Formula; Space group; System; Method; Electron affinity (EA) [eV]
Cs2CaClI3; Immm; (010) surface, 9.1 Å film; r²SCAN; 1.3